First-principles data

| compound | space group | system | theory | remark | result |
|---|---|---|---|---|---|
| fully strained (unrelaxed in-plane) epitaxial Re layer on Mo(100) | - | 1 monolayer | r²SCAN+rVV10 | the slab's magnetism may be an artefact | surface work function 4.36 eV; shortest bond from the contact layer to a substrate Mo atom 2.57 angstrom; atoms-in-molecules (AIM) charge per atom of the first layer -0.52 e; absolute value of the Hirshfeld-projected spin moment per atom, top layer 0.01 Bohr magnetons; d-band center of the topmost atomic layer (EF = 0) -0.59 eV |
| HfO4Si | I41/amd | magnesium interstitial migration, path: the lowest for long-range travel along one line, charge +2 | DFT-HSE06 | not checked against measurements | migration barrier 0.32 eV; ΔVm (> 0 if the migration barrier rises under compression) 1.4 Å³; strain derivative of the migration barrier for biaxial strain in the (001) plane (tensile positive) -56 meV/%; dE_m/dε (uniaxial stress ∥ [100], tensile ε > 0) -27 meV/% |
| gas-phase DEA reaction HfCl3 + e⁻ → HfCl2 + Cl⁻ | - | - | r²SCAN-D4//ωB97X-D3(BJ) | not checked against measurements | thermochemical threshold Eth(0 K) 1.85 eV |
| adsorption structure of H2O on bare, non-hydroxylated β-Si3N4(0001) | - | coverage 0.67 per nm², intact | RPA+rSE@PBEsol//r²SCAN+rVV10 | not checked against measurements; the search probably missed a loosely bound state; the surface is metastable, as it has a lower form; at best metastable, as a reacted form is lower in r2SCAN+rVV10 | adsorption energy, defined as E(adsorbate/surface) − E(surface) − E(free adsorbate) 1.06 eV |
| SiH4 adsorbed on Mo(110) precovered with 10.7 Si per nm² | - | 1.12 nm² cell | rev-vdW-DF2 | - | Si–H bond length in the adsorbate 1.49 angstrom |
| reaction 2 RuCl4(g) + 14 SiH3Cl(g) → Ru2Si3(s) + 11 SiCl2(g) + 21 H2(g) | - | - | ωB97M(2) with measured sublimation enthalpies and rev-vdW-DF2's formation energy of the solid | the same calculation in ωB97M-V missed its lab check | ΔH_298K for the reaction 1.24 eV |
| adsorbed CN on the Ru/Si-terminated (110) surface of CsCl-type RuSi | - | 0.97 nm² cell | r²SCAN+rVV10//rev-vdW-DF2 | not checked against measurements; lies above a mixture of thinner and denser layers in rev-vdW-DF2 | ΔEf per adsorbate at θ = 5.1 nm⁻² (ref. CH4(g), NH3(g), H2(g)) 3.14 eV |
| adsorbate-free Cu(111) | - | C atom (in C2H6N; bonded to 3 H and N; one of 2 alike) of the adsorbed product of the step SiMe3* → SiMe2* + Me* (earlier: SiMe3(NMe2) dissociates at its bond to NMe2), coverage 1.14 per nm² | PBEsol ΔSCF on r²SCAN+rVV10 geometries | not checked against measurements; the product may have lower forms | shift in carbon 1s binding energy, after adding the work function of the surface without adsorbate, from that of C bonded to 3 H and one N in N,N-dimethyltrimethylsilylamine vapour -1.20 eV |
| SiClCH3 adsorbed on Si-terminated hexagonal MoSi2(10-11) | - | - | rev-vdW-DF2 | - | minimum Si(ads)-Si(surf) bond distance 2.43 angstrom; shortest Si-Mo distance (adsorbate Si, surface Mo) 2.51 angstrom; C–H bond length in the adsorbate 1.10 angstrom; C–Si bond length in the adsorbate 1.88 angstrom; Si–Cl bond length in the adsorbate 2.12 angstrom |
| V_O in a-In-Ga-Zn-O (In:Ga:Zn = 10:1:1) | - | 177-atom sample no. 2, Fermi level at the conduction band minimum, against ½O2 | DD-PBE0 | a learned potential made the glass; not checked against measurements; the highest saddle's energy is only estimated | E_f + Em (lowest formation energy, long-range migration barrier), q = +2 3.02 eV |
| diamond (C) | - | chlorine substitutional (Cl(C)), charge -2, spin 1/2, about Cs symmetry, nucleus: C with 4 C at 1.53 to 1.54 Å, 3.73 Å from the atom with the most spin, mean of 2 alike | DFT-HSE06 | - | smallest-magnitude principal component of the carbon-13 HFC tensor 15.9 MHz; intermediate-magnitude principal value of the ¹³C hyperfine tensor 16.0 MHz; ¹³C hyperfine tensor eigenvalue with the largest absolute value 19.3 MHz; core spin-polarisation contribution to the ¹³C Fermi contact term -0.61 MHz |
| Nb(110) with a terrace Cl density of 0.8 per nm² | - | etch step *Nb + *Cl → NbCl(g) (the Nb is an adatom, and takes Cl from the terrace), 1.23 nm² cell | RPBE//r²SCAN+rVV10 | not checked against measurements; its electronic state is in doubt | reaction energy to the adsorbed products, before desorption 0.23 eV |